Computed values

With DFT (r2SCAN), we obtain for V_O–2H complex near the interface of a-La2O3 on a-HfO2 (0.5 Å into the amorphous HfO2 from interface 1) (remark: one site in one model; a lower structure may be missing; includes a wider rearrangement of the stack; not checked against measurements) an E_b (positive = bound) vs. 2 isolated interstitial H atoms 3.5 Å into a-HfO2, E_F at midgap of a-La2O3 of 1.60 eV.